Computed values

With harmonic transition-state theory on RPBE//rev-vdW-DF2, we obtain for the splitting of surface-bound BCl into adsorbed boron and chlorine atoms on Ru(0001) a log10 of the rate constant of the forward reaction in s⁻¹ at 200 °C of 2.8, a log10 of the rate constant of the forward reaction in s⁻¹ at 300 °C of 4.5, a log10 of the rate constant of the forward reaction in s⁻¹ at 400 °C of 5.6 and a 300 °C reverse rate constant per site at unit coverages, log10(k/s⁻¹) of 5.1.
Calculations on the dissociation of adsorbed MoO2 into adsorbed MoO and O on O-precovered Mo(110) (10.7 O atoms per nm²) (A = 1.12 nm²) with harmonic transition-state theory on rev-vdW-DF2 (remark: this method missed its lab check on clean surfaces' barriers; the layer rearranges into a higher form than its reference, and a lower one may exist; the layer has a lower arrangement that the search missed; the barrier may be too high, as the path starts above the reactants' lowest state; the saddle has no imaginary mode on a rigid slab; the barrier may be too low, as DFT didn't follow the whole path) yield a log10 of the rate constant of the forward reaction in s⁻¹ at 200 °C of 2.6, a log10 of the rate constant of the forward reaction in s⁻¹ at 300 °C of 4.2 and a log10 of the rate constant of the forward reaction in s⁻¹ at 400 °C of 5.3.